Simulation summary

compound  space group  method  result
tetragonal HfAsP  P4/nmm, no. 129  r2SCAN  distance between nearest phosphorus atoms 2.56 Å; closest Hf–P contact distance 2.73 Å; closest Hf–As contact distance 2.75 Å
cubic Fe₂MnV  F4̄3m, no. 216  r2SCAN  μ_0M_s 1.27 T; electron spin polarisation at εF -59 %
Gd5Ir2  C2/c  r2SCAN  largest sphere-integrated spin magnetic moment 7.19 μB; relative energy of the lowest-lying non-altermagnetic spin structure (lowest altermagnet taken as zero) -18 meV per magnetic atom
Ca6AgAl2  Immm  r2SCAN  average volume per atom 32.3 A^3/atom
EuOsIrSi2  I-4m2  r2SCAN  DOS at the Fermi level (SOC included) 0.70 per eV per atom
AcOF  R-3m  r2SCAN  principal component of the electric field gradient at the fluorine site 0.49 ×10²¹ V/m²; fluorine electric field gradient (EFG) asymmetry parameter 0.00
monoclinic ordered LaSb₀.₅As₀.₂₅P₀.₂₅  P2/m, no. 10  r²SCAN+rVV10  phosphorus 3p band centre (filled states only, Fermi level at zero) -1.90 eV
orthorhombic PdNi₂  Immm, no. 71  r2SCAN  μ_0M_s 0.62 T; electron spin polarisation at εF -80 %